DFT (r2SCAN) predicts that $\mathrm{He_{i}}$ diffusion in trigonal ditantalum nitride (#162) (highest saddle point for diffusion in the (001) plane, He coordinated by 3 Ta and 1 N) has a vibrational energy ħω of He in the fixed host (lower of two modes across the path) of 44 meV and a vibrational energy ħω of He in the fixed host (higher of two modes across the path) of 87 meV.
HSE06-D3(BJ)//r2SCAN+rVV10 with a CCSD(T) cluster correction predicts that the etch step (*C)2(*CH)CH + NF2(g) → (*C)2(*CH)C• + NHF2(g) (NF2• taking H) on diamond(100)-(2×1), with one H on each dimer atom (1.01 nm² cell) (remark: this method missed its lab check on barriers; semilocal DFT tends to lower or remove radicals' barriers) has an activation barrier (from the adsorbed state) of 1.18 eV, a transition-state energy (relative to the separated reactants) of 1.09 eV and an overall barrier (largest rise from any state to a later one, desorption included) of 1.43 eV.
ωB97X-D3(BJ) gives the gas-phase reaction BBr$_2$OH + H$_2$O → BBr(OH)$_2$ + HBr a reaction entropy at 298 K and 1 bar of -15.2 J/(mol K) and a zero-point contribution to the reaction enthalpy of -2.2 kJ/mol.
G0W0@ωB97X-D3(BJ)//ωB97X-D3(BJ) gives gaseous AsCl2(SH) (name: dichloro(sulfanyl)arsine) a binding energy of occupied level 1 (counted from the highest, with levels of like energy grouped) of 10.1 eV, a binding energy of occupied level 2 (counted from the highest, with levels of like energy grouped) of 10.6 eV, a binding energy of occupied level 3 (counted from the highest, with levels of like energy grouped) of 11.6 eV, a binding energy of occupied level 4 (counted from the highest, with levels of like energy grouped) of 12.1 eV, a binding energy of occupied level 5 (counted from the highest, with levels of like energy grouped) of 13.0 eV and a binding energy of occupied level 6 (counted from the highest, with levels of like energy grouped) of 13.8 eV.
HSE06 on r2SCAN geometries gives a Ga atom (bonded to 5 O at 1.90 to 2.03 Å) in amorphous Ga2O3 (defect-free, quenched sample 6) (remark: such values missed their lab check; a learned potential made the glass) a quadrupole coupling C_Q of ⁷¹Ga of 15.9 MHz.
optB88-vdW//rev-vdW-DF2 gives adsorbed Al(CH$_3$)$_2$Cl on an Al$_3$Sc(111) surface terminated by aluminum and scandium and already carrying 2.5 acetylacetonate ligands per square nanometer (2.03 nm² cell, acac: acetylacetonate) (remark: the same calculation in rev-vdW-DF2 missed its lab check on clean surfaces) an adsorption energy (negative if bound) of -1.48 eV.
HSE06 on r2SCAN geometries gives an In atom (bonded to 5 O at 2.06 to 2.19 Å) in indium gallium oxide (amorphous, 2 In per 1 Ga) (sample 4, generated by quenching, no defect introduced) (remark: such values missed their lab check, which had only other elements; a learned potential made the glass) a quadrupole coupling C_Q of ¹¹⁵In of -165 MHz.
PBEsol ΔSCF on HSE06 geometries predicts that a Si atom (bonded to 3 O at 1.56 to 1.66 Å and 1 F at 1.66 Å; bonded to the added F; 0.6 Å into the amorphous HfO2 from the SiO2/HfO2 interface nearest the channel's upper face) at an O vacancy with added F (charge +1; at the SiO2/HfO2 interface nearest the channel's upper face) in a stack of La-doped HfO$_2$/SiO$_2$/Si(001) (remark: atoms' shifts narrowly missed their lab check; one small model of the interface; a final state kept from drawing electrons into an empty level; the frozen core made Si's shifts 12% too large in test molecules; includes this model's interface dipole) has a core-level Si 2p binding-energy shift (relative to the mean line inside the Si without the defect) of 3.93 eV, an initial-state part of the Si 2p shift (relative to the mean line inside the Si without the defect) of 1.94 eV and a final-state (screening) part of the Si 2p shift (relative to the mean line inside the Si without the defect) of 1.99 eV.
RPBE on r2SCAN+rVV10 geometries predicts that a shorted capacitor of wurtzite Zn0.67Mg0.33O (0001) between Al-ended NiAl(001) electrodes (8 cation planes thick, ordered alloy with zigzag chains of the rarer cation, CsCl-type NiAl strained to fit the film, single domain) (remark: the same calculation in HSE06 missed its lab check; an interface reacted; sensitive to the k-mesh; carriers spilled into the film in r2SCAN+rVV10, so barriers and fields reflect a pinned band edge, not the interface) has an electron barrier (interface that the polarization points away from) of -0.57 eV, an electron barrier (interface that the polarization points toward) of -0.22 eV, a hole barrier (interface that the polarization points away from) of 2.40 eV and a hole barrier (interface that the polarization points toward) of 2.05 eV.
harmonic transition-state theory on rev-vdW-DF2 predicts that SiCl$_4$* → SiCl$_3$* + Cl* on the Ni-terminated (100) surface of δ-Ni$_2$Si (b < a < c setting) with 5.7 CO/nm² preadsorbed (1.05 nm² of surface per periodic cell) (remark: this method missed its lab check on clean surfaces' barriers; the layer rearranges into a higher form than its reference, and a lower one may exist; may be too fast, as any rise to the separated fragments isn't counted) has a log10 of the forward rate constant in s⁻¹ (200 °C) of 5.0, a log10 of the forward rate constant in s⁻¹ (300 °C) of 6.2 and a log10 of the forward rate constant in s⁻¹ (400 °C) of 7.0.
transition-state theory on RPBE//r2SCAN+rVV10 predicts that the reaction O-InMe2* + H2O → O-InMe(OH)* + CH4 (co-reactant's ligand exchange; following O-H* + InMe3 → O-InMe2* + CH4; the grafted In is bonded to one O and one OH of the surface) on hydroxylated monoclinic-phase HfO$_2$($\bar{1}$11) at 2.3 terminal plus 2.3 bridging OH per nm² (calculated in a cell of 1.31 square nanometers) (remark: r2SCAN+rVV10 missed its lab check on barriers; a higher saddle may lie on the way; a lower path may exist; the barrier may be largely the molecule's release from another site) has a log10 of the rate of crossing the barrier in s⁻¹ (from the gas at 1 Torr, per free site, 300 °C) of -1.9, a log10 of the rate of crossing the barrier in s⁻¹ (from the gas at 1 Torr, per free site, 400 °C) of -1.4, a log10 of the rate constant of crossing the barrier in s⁻¹ (from the adsorbed state, 100 °C) of -1.6, a log10 of the rate constant of crossing the barrier in s⁻¹ (from the adsorbed state, 200 °C) of 1.4, a log10 of the rate constant of crossing the barrier in s⁻¹ (from the adsorbed state, 300 °C) of 3.3 and a log10 of the rate constant of crossing the barrier in s⁻¹ (from the adsorbed state, 400 °C) of 4.6.
ωB97M-V/SMD//B3LYP-D4 gives the second intermediate in the aqueous cleavage of the Si-O bond of Si(OH)3-OAs(OH)2 (a cluster model of arsenic-doped oxide) by HF2⁻ with NH4⁺ (3 further explicit waters, etchant at 1 mol/L, its parts already together, associative path; at this point: adduct) a Si-O Wiberg bond order (bond to the leaving group) of 0.43, an intrinsic atomic orbital charge on the central Si of 1.91 e, an intrinsic atomic orbital charge on the leaving O of -0.79 e and a Si-F Wiberg bond order (new bond) of 0.51.
r2SCAN+rVV10 predicts that the band of the bend of CH bonded to two C and Ru (mixed with the C-C stretch of CH bonded to two C and Ru; the highest in wavenumber of 7 such; one mode per cell) at the reacting site after the step C5H5* → C5H4* + H* (earlier: Cp is adsorbed alone) on pristine Ru(0001) (cell covering 1.0 square nanometres) (remark: not checked against measurements; the product may have lower forms) has an infrared intensity (per cell, field normal to the surface) of 0.0 km/mol.
DFT (r2SCAN) predicts that an O atom (bonded to 1 In, 1 Ga and 1 Zn; 3.42 Å from the defect) at an O vacancy with one H 3.8 Å away (charge -1; as H on metal; the missing O was bonded to 3 Ga; the metals nearest to the vacant site are Ga at 1.4 Å, In at 2.1 Å, Zn at 2.4 Å, Ga at 3.3 Å and Ga at 3.4 Å) in non-crystalline In–Ga–Zn oxide with [In]:[Ga]:[Zn] = 1:3:2 (remark: not checked against measurements; a learned potential made the glass; metals trap two of the electrons, and in HSE06 such forms are almost never as stable as charge +1; without the cell's charged background, about 0.2 eV higher per unit of positive charge; with the core hole its sign may differ) has an initial-state O 1s binding-energy shift (relative to its element's mean in the defect-free film) of -0.51 eV and an initial-state O 1s binding-energy shift (relative to the same atom without the defect) of -0.59 eV.
HSE06//r2SCAN+rVV10 gives initially clean bixbyite In$_2$O$_3$(111) with 6.8 adsorbed H atoms per nm² (simulation cell with a 1.78 nm² cross-section parallel to the surface) (remark: a rebuilt layer, which a real surface needn't reach; electrons probably enter the slab's conduction band, so it's sensitive to the cell and method) a shift of the vacuum level from the unmodified surface (against the potential deep in the slab) of -1.12 eV.
transition-state theory on r2SCAN+rVV10 gives the reaction In-O-H* + ZrCl4 → In-O-ZrCl3* + HCl (next cycle's ligand exchange; following O-H* + InMe3 → O-InMe2* + CH4 and then O-InMe2* + H2O → O-InMe(OH)* + CH4 and then O-InMe(OH)* + H2O → O-In(OH)2* + CH4; the grafted In is bonded to one O and one OH of the surface) on α-cristobalite SiO$_2$(101) slab with 4.9 single Si–OH groups per square nanometer of surface (calculated in a cell of 1.63 square nanometers) (remark: this method missed its lab check on barriers; a lower path may exist; the products lie above the transition state; the starting surface has a lower form) a log10 of the rate constant of crossing the barrier in s⁻¹ (from the adsorbed state, 100 °C) of -2.4, a log10 of the rate constant of crossing the barrier in s⁻¹ (from the adsorbed state, 200 °C) of 0.9, a log10 of the rate constant of crossing the barrier in s⁻¹ (from the adsorbed state, 300 °C) of 3.1 and a log10 of the rate constant of crossing the barrier in s⁻¹ (from the adsorbed state, 400 °C) of 4.6.
ωB97M-V//ωB97X-D3(BJ) gives the gas-phase dissociation VH(NHMe)3⁺ → V(NHMe)3 + H⁺ (remark: not checked against measurements; unsure, as CCSD(T) disagrees) a dissociation energy at 0 K of 9.29 eV.
ωB97M-V/SMD//B3LYP-D4 predicts that the first saddle point on the aqueous path for Si-N bond cleavage in Si(NHSiH$_3$)$_2$(NH$_2$)-NH$_2$, a cluster model of silicon nitride, by HF$_2$⁻ with NH$_4$⁺ (3 further explicit waters, etchant at 1 mol/L, its parts already together, associative path; at this point: Si-F forms) has a Si-N Wiberg bond order (bond to the leaving group) of 0.55, an intrinsic atomic orbital charge on the central Si of 1.74 e, an intrinsic atomic orbital charge on the leaving N of -0.78 e and a Si-F Wiberg bond order (forming bond) of 0.17.
PBEsol on r2SCAN geometries predicts that $\mathrm{Fe_{i}}$ diffusion in cubic hafnium nitride (#225) (remark: not checked against measurements) has a migration barrier (in all three dimensions) of 0.32 eV, a solution energy at the highest saddle (against bulk Fe) of 7.29 eV, an energy of the true interstitial above the lowest form, where it takes a host atom's site of 0.00 eV and a migration barrier as a true interstitial, never resting on a host atom's site of 0.32 eV.
hybrid DFT (HSE06) predicts that Os on Zn's site in wurtzite ZnO (P63mc) (charge +1, spin 3/2, about Cs symmetry, nucleus: Zn with 4 O at 1.95 Å, 3.47 Å from the atom with the most spin, mean of 2 alike) (remark: the ground state is unsure; the isotropic part lacks core polarization) has an isotropic ⁶⁷Zn hyperfine coupling a of 5.69 MHz and an axial ⁶⁷Zn hyperfine coupling b (A∥ = a + 2b) of 0.49 MHz.
transition-state theory on ωB97M-V//r2SCAN+rVV10 gives the reaction O-Co(C5H5)* + H2O → O-Co(OH)* + CpH (co-reactant's ligand exchange; following O-H* + CoCp2 → O-Co(C5H5)* + CpH; the grafted Co is bonded to one O and two OH of the surface) on hydroxylated α-Al2O3(0001), with 15.3 bridging OH per nm² (1.37 nm² cell) (remark: r2SCAN+rVV10 missed its lab check on barriers; a higher saddle may lie on the way; the products lie above the transition state; the reference surface isn't in its lowest form; the reference surface relaxed to a lower form; the surface rearranged as it relaxed) a log10 of the rate constant of crossing the barrier in s⁻¹ (from the adsorbed state, 300 °C) of 1.2 and a log10 of the rate constant of crossing the barrier in s⁻¹ (from the adsorbed state, 400 °C) of 2.9.
r2SCAN on a learned potential's geometries gives an additional Ar atom in a-WN (averaged over structural models) (remark: a learned potential made the glass; too high, as those sites weren't relaxed in DFT) a median energy of its other sites above the most stable of 5.15 eV.
harmonic transition-state theory on r2SCAN+rVV10//rev-vdW-DF2 predicts that the reaction Ir(C2H4)2(Cp)* → Ir(C2H4)2* + (Cp)* on Ir(111) precovered with 5.6 CO per nm² (1.61 nm² cell) (remark: the same calculation in rev-vdW-DF2 missed its lab check on clean surfaces' barriers; any barrier to entering the layer is left out; DFT didn't follow the whole path; may be too fast, as any rise to the separated fragments isn't counted) has a log10 of the reaction probability per collision from the gas (300 °C, if the layer doesn't block it) of -1.3.
r2SCAN-D4/SMD//B3LYP-D4 gives the aqueous reaction GeF$_3$-OSi(OH)$_3$ + F⁻ (Ge–O cleavage, Ge silicate cluster model) (with 3 extra explicit water molecules and 1 M etchant, via an associative route) (remark: this method missed its lab check; the change with temperature is unreliable) a log10 of the Eyring rate per bond in s⁻¹ (80 °C, 1 mol/L of etchant) of 7.3.